Simulation summary

CuCdAlS3 (C2221), carriers: holes by HSE06 with spin-orbit coupling where it matters, at 300 K → density-of-states mass of the holes in HSE06 4.34 mₑ
AgIn₃As₂Te₂ (P-4m2, #115) by HSE06 with spin-orbit coupling where it matters, at 300 K → density-of-states mass of the holes in HSE06 0.27 mₑ
BeGeAs2 (I-42d) by HSE06 with spin-orbit coupling where it matters, at 300 K → density-of-states mass of the holes in HSE06 0.41 mₑ
PtSnS (P2₁3, #198) by HSE06 with spin-orbit coupling where it matters, at 300 K → density-of-states mass of the holes in HSE06 1.22 mₑ
Cu₃SbTe₃ (R-3, #148) by HSE06 with spin-orbit coupling where it matters, at 300 K → density-of-states mass of the holes in HSE06 1.55 mₑ
HfTe₄ (P2₁/m, #11), carriers: holes by HSE06 with spin-orbit coupling where it matters, at 300 K → density-of-states mass of the holes in HSE06 0.37 mₑ
CaHf₄N₆ (Cmcm, #63) by HSE06 with spin-orbit coupling where it matters, at 300 K → density-of-states mass of the holes in HSE06 2.82 mₑ
HgCd₂Te₃ (Cc, #9) by HSE06 with spin-orbit coupling where it matters, at 300 K → density-of-states mass of the holes in HSE06 0.71 mₑ
CuZn2GaTe4 (I-42m) by HSE06 with spin-orbit coupling where it matters, at 300 K → density-of-states mass of the holes in HSE06 0.55 mₑ
CuZn2GaS4 (I-42m) by HSE06 with spin-orbit coupling where it matters, at 300 K → density-of-states mass of the holes in HSE06 1.08 mₑ
cadmium diarsenide (I4₁22, #98) by HSE06 with spin-orbit coupling where it matters, at 300 K → density-of-states mass of the holes in HSE06 0.65 mₑ